When gaseous Ru(OH)4 (name: tetrahydroxoruthenium) is calculated with CCSD(T)//ωB97X-D3(BJ) (remark: not checked against measurements), the vertical ionization energy is 9.06 eV, the adiabatic ionization energy is 8.69 eV, the vertical electron affinity is 0.43 eV, the adiabatic electron affinity is 2.69 eV and the anion vertical detachment energy is 3.16 eV. We ran DFT (r2SCAN) on an O atom (bonded to 1 Ga and 2 Zn; 3.99 Å from the defect) at interstitial H (charge -1; as a hydroxyl; nearest metals Ga at 2.5 Å, Ga at 2.5 Å, Zn at 2.5 Å, Zn at 2.6 Å and Zn at 2.8 Å) in amorphous oxide of Ga and Zn in the atomic ratio 1:1 (remark: not checked against measurements; a learned potential made the glass; metals trap two of the electrons, and in HSE06 such forms are almost never as stable as charge +1; without the cell's charged background, about 0.2 eV higher per unit of positive charge; with the core hole its sign may differ) and found that its initial-state O 1s binding-energy shift (relative to its element's mean in the defect-free film) is -0.67 eV and its initial-state O 1s binding-energy shift (relative to the same atom without the defect) is -0.42 eV.